Calculated properties

| crystal | space group | method | result |
|---|---|---|---|
| K2CaH4 | I4/mmm | r²SCAN+rVV10 | pressure coefficient of the mean refractive index 10.01 10⁻³ per GPa; maximum stress-optic constant C 4.4 per TPa; maximum acousto-optic figure of merit M$_{2}$ for longitudinal waves 1.36 10⁻¹⁵ s³/kg; maximum Brillouin figure of merit n⁷p²/(ρv) 61.7 10⁻⁹ m² s/kg |
| Li$_{3}$Au$_{2}$I$_{5}$ | C222$_{1}$ | r²SCAN+rVV10 | pressure coefficient of the mean refractive index 72.68 10⁻³ per GPa; maximum stress-optic constant C 110.23 per TPa; maximum acousto-optic figure of merit M$_{2}$ for longitudinal waves 248.2 10⁻¹⁵ s³/kg; maximum Brillouin figure of merit n⁷p²/(ρv) 1760.5 10⁻⁹ m² s/kg |
| B1 thallium chloride | - | r²SCAN+rVV10 | pressure coefficient of the mean refractive index 45.39 10⁻³ per GPa; maximum acousto-optic figure of merit M$_{2}$ for longitudinal waves 179.24 10⁻¹⁵ s³/kg; maximum Brillouin figure of merit n⁷p²/(ρv) 1758.8 10⁻⁹ m² s/kg |
| Tl$_{3}$(BH$_{4}$)Cl$_{2}$ | P3m1 | r²SCAN+rVV10 | pressure coefficient of the mean refractive index 50.64 10⁻³ per GPa; maximum acousto-optic figure of merit M$_{2}$ for longitudinal waves 183.4 10⁻¹⁵ s³/kg; maximum Brillouin figure of merit n⁷p²/(ρv) 1508.6 10⁻⁹ m² s/kg |
| rock-salt CsH | Fm-3m | DFT (r2SCAN) | pressure coefficient of the mean refractive index 46.19 10⁻³ per GPa; maximum stress-optic constant C 19.92 per TPa; maximum acousto-optic figure of merit M$_{2}$ for longitudinal waves 32.26 10⁻¹⁵ s³/kg; maximum Brillouin figure of merit n⁷p²/(ρv) 279.7 10⁻⁹ m² s/kg |
| cesium dibromoiodide (CsIBr$_{2}$) | R-3m | r²SCAN+rVV10 | pressure coefficient of the mean refractive index 62.33 10⁻³ per GPa; maximum stress-optic constant C 57.39 per TPa; maximum acousto-optic figure of merit M$_{2}$ for longitudinal waves 143.39 10⁻¹⁵ s³/kg; maximum Brillouin figure of merit n⁷p²/(ρv) 1362 10⁻⁹ m² s/kg |
| RbBaScBr$_{6}$ | P2$_{1}$ | r²SCAN+rVV10 | pressure coefficient of the mean refractive index 63.22 10⁻³ per GPa; maximum acousto-optic figure of merit M$_{2}$ for longitudinal waves 120.5 10⁻¹⁵ s³/kg; maximum Brillouin figure of merit n⁷p²/(ρv) 724.2 10⁻⁹ m² s/kg |
| Cs$_{2}$TeS$_{2}$ | Cmc2$_{1}$ | r²SCAN+rVV10 | pressure coefficient of the mean refractive index 103.09 10⁻³ per GPa; maximum stress-optic constant C 99.44 per TPa; maximum acousto-optic figure of merit M$_{2}$ for longitudinal waves 365.2 10⁻¹⁵ s³/kg; maximum Brillouin figure of merit n⁷p²/(ρv) 6028.9 10⁻⁹ m² s/kg |
| tribarium silicate (Ba$_{3}$SiO$_{5}$) | I4/mcm | r²SCAN+rVV10 | pressure coefficient of the mean refractive index 4.07 10⁻³ per GPa; maximum stress-optic constant C 3.9 per TPa; maximum acousto-optic figure of merit M$_{2}$ for longitudinal waves 2.15 10⁻¹⁵ s³/kg; maximum Brillouin figure of merit n⁷p²/(ρv) 32.1 10⁻⁹ m² s/kg |
| Ba$_{2}$NI | R-3m | r²SCAN+rVV10 | pressure coefficient of the mean refractive index 16.73 10⁻³ per GPa; maximum stress-optic constant C 54.95 per TPa; maximum acousto-optic figure of merit M$_{2}$ for longitudinal waves 24.1 10⁻¹⁵ s³/kg; maximum Brillouin figure of merit n⁷p²/(ρv) 811 10⁻⁹ m² s/kg |
| RbIF$_{2}$ | C2/m | DFT (LDA) | pressure coefficient of the mean refractive index 61.82 10⁻³ per GPa; maximum acousto-optic figure of merit M$_{2}$ for longitudinal waves 116.84 10⁻¹⁵ s³/kg; maximum Brillouin figure of merit n⁷p²/(ρv) 636.7 10⁻⁹ m² s/kg |
| double perovskite Ba$_{2}$ScSbO$_{6}$ | - | DFT (r2SCAN) | pressure coefficient of the mean refractive index -0.63 10⁻³ per GPa; maximum stress-optic constant C 2.55 per TPa; maximum acousto-optic figure of merit M$_{2}$ for longitudinal waves 0.36 10⁻¹⁵ s³/kg; maximum Brillouin figure of merit n⁷p²/(ρv) 6.5 10⁻⁹ m² s/kg |
| K3BAs2 | C2/c | r²SCAN+rVV10 | pressure coefficient of the mean refractive index 27.07 10⁻³ per GPa; maximum stress-optic constant C 115.62 per TPa; maximum acousto-optic figure of merit M$_{2}$ for longitudinal waves 53.68 10⁻¹⁵ s³/kg; maximum Brillouin figure of merit n⁷p²/(ρv) 929 10⁻⁹ m² s/kg |
| Ba5H2O2I4 | Cmcm | r²SCAN+rVV10 | pressure coefficient of the mean refractive index 28.73 10⁻³ per GPa; maximum stress-optic constant C 10.41 per TPa; maximum acousto-optic figure of merit M$_{2}$ for longitudinal waves 37.1 10⁻¹⁵ s³/kg; maximum Brillouin figure of merit n⁷p²/(ρv) 448.1 10⁻⁹ m² s/kg |
| Lu$_{4}$Nb$_{3}$VO$_{16}$ | C2 | r²SCAN+rVV10 | pressure coefficient of the mean refractive index 4.73 10⁻³ per GPa; maximum stress-optic constant C 69.3 per TPa; maximum acousto-optic figure of merit M$_{2}$ for longitudinal waves 5.92 10⁻¹⁵ s³/kg; maximum Brillouin figure of merit n⁷p²/(ρv) 182.9 10⁻⁹ m² s/kg |
| RbKF6 | I422 | r²SCAN+rVV10 | pressure coefficient of the mean refractive index 20.39 10⁻³ per GPa; maximum acousto-optic figure of merit M$_{2}$ for longitudinal waves 43.55 10⁻¹⁵ s³/kg; maximum Brillouin figure of merit n⁷p²/(ρv) 958.1 10⁻⁹ m² s/kg |
| CsAg2PS4 | C2 | DFT (PBEsol) | pressure coefficient of the mean refractive index 122.15 10⁻³ per GPa; maximum Brillouin figure of merit n⁷p²/(ρv) 2074.8 10⁻⁹ m² s/kg |
| NaInO2 | Fd-3m | DFT (r2SCAN) | pressure coefficient of the mean refractive index -2.83 10⁻³ per GPa; maximum stress-optic constant C 3.44 per TPa; maximum acousto-optic figure of merit M$_{2}$ for longitudinal waves 1.37 10⁻¹⁵ s³/kg; maximum Brillouin figure of merit n⁷p²/(ρv) 7.7 10⁻⁹ m² s/kg |
| Rb$_{2}$PtH$_{4}$ | I4/mmm | DFT (r2SCAN) | pressure coefficient of the mean refractive index 26.22 10⁻³ per GPa; maximum stress-optic constant C 10.97 per TPa; maximum acousto-optic figure of merit M$_{2}$ for longitudinal waves 16.1 10⁻¹⁵ s³/kg |
| Rb$_{2}$BeSiO$_{4}$ | F-43m | DFT (r2SCAN) | pressure coefficient of the mean refractive index 2.15 10⁻³ per GPa; maximum stress-optic constant C 1.2 per TPa; maximum acousto-optic figure of merit M$_{2}$ for longitudinal waves 0.29 10⁻¹⁵ s³/kg; maximum Brillouin figure of merit n⁷p²/(ρv) 21.8 10⁻⁹ m² s/kg |
| lead orthovanadate (Pb$_{3}$V$_{2}$O$_{8}$) | C2/c | r²SCAN+rVV10 | pressure coefficient of the mean refractive index 20.86 10⁻³ per GPa; maximum stress-optic constant C 35.5 per TPa; maximum acousto-optic figure of merit M$_{2}$ for longitudinal waves 48.43 10⁻¹⁵ s³/kg; maximum Brillouin figure of merit n⁷p²/(ρv) 769.4 10⁻⁹ m² s/kg |
| Cd2SnBr6 | P-31m | DFT (r2SCAN) | pressure coefficient of the mean refractive index 15.46 10⁻³ per GPa; maximum stress-optic constant C 49.83 per TPa; maximum acousto-optic figure of merit M$_{2}$ for longitudinal waves 22.84 10⁻¹⁵ s³/kg; maximum Brillouin figure of merit n⁷p²/(ρv) 461.4 10⁻⁹ m² s/kg |
| SrBr2 | Pnma | r²SCAN+rVV10 | pressure coefficient of the mean refractive index 24.58 10⁻³ per GPa; maximum stress-optic constant C 11.8 per TPa; maximum acousto-optic figure of merit M$_{2}$ for longitudinal waves 22.81 10⁻¹⁵ s³/kg; maximum Brillouin figure of merit n⁷p²/(ρv) 320.3 10⁻⁹ m² s/kg |
| ZnCrO4 | Cmcm | r²SCAN+rVV10 | pressure coefficient of the mean refractive index 11.27 10⁻³ per GPa; maximum stress-optic constant C 6.2 per TPa; maximum acousto-optic figure of merit M$_{2}$ for longitudinal waves 8.10 10⁻¹⁵ s³/kg; maximum Brillouin figure of merit n⁷p²/(ρv) 512 10⁻⁹ m² s/kg |